Simulation summary

According to rev-vdW-DF2//r2SCAN+rVV10, a full inhibitor layer of chlorotrimethylsilane (bound by SiMe3Cl + H* → SiC3H9* + HCl) on a-HfO2 slab with 6.7 surface OH per nm² (1.19 nm² cell, 2.5 molecules per nm²) (remark: r2SCAN+rVV10 missed its lab check on layers' densities and losses; one patch of a glass that a learned potential made) has a mean reaction energy per molecule of -0.15 eV and a reaction energy of putting back the most weakly held molecule of 0.01 eV.

According to optB88-vdW//r2SCAN+rVV10, a full inhibitor layer of butyl(dimethylamino)dimethylsilane (bound by SiMe2(nBu)(NMe2) + H* → SiC6H15* + C2H7N) on a-Al2O3 slab with 7.2 surface OH per nm² (1.11 nm² cell, 2.7 molecules per nm²) (remark: r2SCAN+rVV10 missed its lab check on layers' densities and losses; one patch of a glass that a learned potential made; the slab has a lower form) has a mean reaction energy per molecule of -1.34 eV and a reaction energy of putting back the most weakly held molecule of -1.38 eV.